{"compound": "D019 Ti₃Al", "method": "r2SCAN", "remark": "doubtful: it includes the strain energy of another functional's geometry", "ΔHf [eV/atom]": -0.31, "measured": "formation enthalpy = -101.2 kJ/mol (from fcc Al and alpha-Ti)"}
{"compound": "W3Ni", "space_group": "Pm-3m", "method": "MACE-MPA-0 (machine-learned potential)", "ΔHf [eV/atom]": 0.14}
{"compound": "Mg₃Sb₂", "space_group": "Pn-3m", "method": "r2SCAN", "ΔHf [eV/atom]": -0.38, "measured": "Mg3Sb2 (P-3m1): formation enthalpy = -68.1 kcal/mol"}
{"compound": "In₂TeSe", "space_group": "Cm", "system": "48% unlike-species pairs, Cm ordering", "method": "MACE-MPA-0+D3(BJ) (machine-learned potential)", "ΔHf [eV/atom]": -0.38}
{"compound": "cubic PbTiO₃", "system": "relaxed from Pm-3m", "method": "PBE", "remark": "doubtful: it includes the strain energy of another functional's geometry", "ΔHf [eV/atom]": -2.25, "measured": "PbTiO3 (macedonite, P4mm): formation enthalpy = -1198.7 kJ/mol (298.15 K)"}
{"compound": "MgTlVO4", "space_group": "Pnma", "method": "PBE+U", "ΔHf [eV/atom]": -2.24}
{"compound": "Sn₂SSe₃", "space_group": "P-3m1", "system": "25% unlike-species pairs, P-3m1 ordering", "method": "r2SCAN", "remark": "doubtful: it includes the strain energy of another functional's geometry", "ΔHf [eV/atom]": -0.45}
{"compound": "Pb₂ZrHfO₆", "space_group": "P4/mmm", "method": "PBE", "ΔHf [eV/atom]": -2.45}
{"compound": "SrNbSbS₆", "space_group": "P312", "method": "MACE-MPA-0 (machine-learned potential)", "ΔHf [eV/atom]": -0.78}
{"compound": "cubic perovskite SrSnO₃", "method": "optB88-vdW", "ΔHf [eV/atom]": -2.53}
{"compound": "InGa₅P₆", "space_group": "Cm", "method": "PBE", "ΔHf [eV/atom]": -0.37}
{"compound": "ZrGe3O8", "space_group": "Cmmm", "method": "LDA", "ΔHf [eV/atom]": -2.37}
{"compound": "GaInO₃", "space_group": "C2/m", "method": "MACE-MPA-0+D3(BJ) (machine-learned potential)", "ΔHf [eV/atom]": -1.86}
{"compound": "Ba₂LaTaO₆", "space_group": "R-3", "method": "RPBE", "remark": "doubtful: it includes the strain energy of another functional's geometry", "ΔHf [eV/atom]": -2.93}
{"compound": "InGa₂P₂As", "space_group": "Imm2", "method": "PBE", "ΔHf [eV/atom]": -0.32}
{"compound": "Bi₆Se₂Te₇", "space_group": "C2/m", "method": "rSCAN", "remark": "doubtful: it includes the strain energy of another functional's geometry", "ΔHf [eV/atom]": -0.29}